First-principles data

## Na3LaO3 (sodium lanthanum oxide) (P-31m)
MPB, on r2SCAN with the gap of HSE06 results
shortest anomalous-dispersion wavelength λ_min of a waveguide: 811 nm

## Ti2V2C3 (C2/m)
r2SCAN, from the optical spectrum results
Drude plasma energy ħω_p: 3.41 eV